Calculated properties

## CoB(010) surface (Cmcm), 3.6 Å film
DFT-PBEsol results
density of states within about 0.2 eV of the Fermi level: 0.952 states/eV per atom

## CsGeBr2Cl(010) surface (Cm), 4.0 Å film
DFT-PBE results
ionization potential: 5.9 eV

## H2P2ZrO6, sheet
DFT-PBE results
ionization potential: 6.5 eV

## Pb2HfZrO6 (P4/mmm)
DFT-PBEsol results
mean electronic relative permittivity: 6.830